compound & system & functional & remark & result \\
\hline
gaseous TaF5(py) & name: pentafluoro(pyridine)tantalum & G0W0@ωB97X-D3(BJ)//ωB97X-D3(BJ) & not checked against measurements & binding energy of the occupied level numbered 19 from the HOMO, degenerate sets counted once 25.5 eV; binding energy of the occupied level numbered 20 from the HOMO, degenerate sets counted once 26.4 eV; binding energy of the occupied level numbered 21 from the HOMO, degenerate sets counted once 30.6 eV; binding energy of the occupied level numbered 22 from the HOMO, degenerate sets counted once 35.3 eV; binding energy of the occupied level numbered 23 from the HOMO, degenerate sets counted once 36.2 eV \\
amorphous InGaZnO_x (In/Ga/Zn molar ratio 2/3/1) & O atom (bonded to 2 In and 1 Zn at 1.99 to 2.05 Å), defect-free quenched configuration #4 & DFT-r2SCAN & such values missed their lab check; a learned potential made the glass & nuclear quadrupole coupling constant C_Q of ¹⁷O 5.89 MHz; electric field gradient asymmetry parameter 0.37 \\